According to PET-OMat-S (machine-learned potential), cubic BN (boron nitride) (F-43m, no. 216) (+3% uniaxial strain parallel to [110]) has an E_strain of 12.67 meV atom⁻¹ and a σ (uniaxial, tension positive) of 22.95 GPa.